Calculated properties

With G0W0@ωB97X-D3(BJ)//ωB97X-D3(BJ), we obtain for gaseous SiF3(StBu) (name: (tert-butanethiolato)trifluorosilane) a BE of occupied level 13 (levels counted from the highest, degeneracies grouped) of 16.6 eV, a BE of occupied level 14 (levels counted from the highest, degeneracies grouped) of 17.1 eV, a BE of occupied level 15 (levels counted from the highest, degeneracies grouped) of 18.1 eV, a BE of occupied level 16 (levels counted from the highest, degeneracies grouped) of 18.7 eV and a BE of occupied level 17 (levels counted from the highest, degeneracies grouped) of 20.0 eV.

With G0W0@ωB97X-D3(BJ)//ωB97X-D3(BJ), we obtain for gaseous iPr (name: isopropyl radical) (remark: not checked against measurements) a BE of occupied level 13 (levels counted from the highest, degeneracies grouped) of 24.9 eV.

Calculations on gaseous WO2I (name: iododioxotungsten) with G0W0@ωB97X-D3(BJ)//ωB97X-D3(BJ) (remark: not checked against measurements) yield a BE of occupied level 13 (levels counted from the highest, degeneracies grouped) of 28.7 eV.

With G0W0@ωB97X-D3(BJ)//ωB97X-D3(BJ), we obtain for gaseous Mo(C2H4)(CO)5 (name: pentacarbonyl(ethylene)molybdenum) (remark: not checked against measurements) a BE of occupied level 13 (levels counted from the highest, degeneracies grouped) of 19.1 eV, a BE of occupied level 14 (levels counted from the highest, degeneracies grouped) of 20.0 eV, a BE of occupied level 15 (levels counted from the highest, degeneracies grouped) of 24.8 eV and a BE of occupied level 16 (levels counted from the highest, degeneracies grouped) of 34.5 eV.

With G0W0@ωB97X-D3(BJ)//ωB97X-D3(BJ), we obtain for gaseous MoO2Cl(NEtMe) (name: chloro(ethylmethylamido)dioxomolybdenum) (remark: not checked against measurements) a BE of occupied level 13 (levels counted from the highest, degeneracies grouped) of 14.8 eV, a BE of occupied level 14 (levels counted from the highest, degeneracies grouped) of 16.0 eV, a BE of occupied level 15 (levels counted from the highest, degeneracies grouped) of 16.8 eV, a BE of occupied level 16 (levels counted from the highest, degeneracies grouped) of 17.2 eV, a BE of occupied level 17 (levels counted from the highest, degeneracies grouped) of 20.3 eV and a BE of occupied level 18 (levels counted from the highest, degeneracies grouped) of 22.6 eV.

Calculations on gaseous AuCl2 (name: gold dichloride) with G0W0@ωB97X-D3(BJ)//ωB97X-D3(BJ) (remark: not checked against measurements) yield a BE of occupied level 13 (levels counted from the highest, degeneracies grouped) of 15.0 eV, a BE of occupied level 14 (levels counted from the highest, degeneracies grouped) of 16.0 eV, a BE of occupied level 15 (levels counted from the highest, degeneracies grouped) of 25.1 eV and a BE of occupied level 16 (levels counted from the highest, degeneracies grouped) of 25.7 eV.

Calculations on gaseous SiF3(acac) (name: (acetylacetonato)trifluorosilane) with G0W0@ωB97X-D3(BJ)//ωB97X-D3(BJ) yield a BE of occupied level 13 (levels counted from the highest, degeneracies grouped) of 16.1 eV, a BE of occupied level 14 (levels counted from the highest, degeneracies grouped) of 16.1 eV, a BE of occupied level 15 (levels counted from the highest, degeneracies grouped) of 16.8 eV, a BE of occupied level 16 (levels counted from the highest, degeneracies grouped) of 16.9 eV, a BE of occupied level 17 (levels counted from the highest, degeneracies grouped) of 17.7 eV and a BE of occupied level 18 (levels counted from the highest, degeneracies grouped) of 18.1 eV.

With G0W0@ωB97X-D3(BJ)//ωB97X-D3(BJ), we obtain for gaseous Si(NCO)3 (name: tris(isocyanato)silicon) (remark: not checked against measurements) a BE of occupied level 13 (levels counted from the highest, degeneracies grouped) of 34.5 eV.

Calculations on gaseous AsMe2(NEtMe) (name: (ethylmethylamino)dimethylarsine) with G0W0@ωB97X-D3(BJ)//ωB97X-D3(BJ) yield a BE of occupied level 13 (levels counted from the highest, degeneracies grouped) of 15.8 eV, a BE of occupied level 14 (levels counted from the highest, degeneracies grouped) of 17.7 eV and a BE of occupied level 15 (levels counted from the highest, degeneracies grouped) of 19.7 eV.